Crystal & Space group & System & Theory & Electron affinity [eV] \\
\hline
zinc blende tin carbide & F$\bar{4}$3m & (1 1 0) surface plane, H-terminated 9.0 Å slab & HSE06@PBE & 2.46 \\